r2SCAN+D3(BJ) gives ZrP₂O₆H₂ in P3̄m1, No. 164 a conduction-band effective mass of 1.05 m0.